Calculated properties

Within r2SCAN, monoclinic Li$_{4}$HfCO$_{6}$ [C2, #5] is found to have a mean bond length between the Hf site and its 3 nearest neighbours of 1.944 Å.